First-principles data

According to DFT-r2SCAN, an O atom (bonded to 1 In, 1 Ga and 1 Zn; to 1 In, 2 Ga and 1 Zn without the defect; 2.34 Å from the defect) at an O vacancy (charge +2; the missing O was bonded to 1 In, 1 Ga and 1 Zn; nearest metals In at 2.2 Å, Ga at 2.4 Å, Zn at 2.7 Å, Zn at 2.8 Å and In at 3.2 Å) in InGaZnO4 in the amorphous state (remark: not checked against measurements; a learned potential made the glass; without the cell's charged background, about 0.2 eV higher per unit of positive charge; with the core hole its sign may differ) has an initial-state O 1s binding-energy shift (relative to its element's mean in the defect-free film) of 0.17 eV and an initial-state O 1s binding-energy shift (relative to the same atom without the defect) of 0.29 eV.